Computed values

SrCo(BO3)2 (R-3)
functional: r2SCAN+U
mean atomic volume: 10.7 Å3/atom